C-type Er2Si2O7, neutral Si vacancy (V_Si), in the silicon-rich limit by r2SCAN meta-GGA → change in the non-4f part of the net moment 0.0 μ_B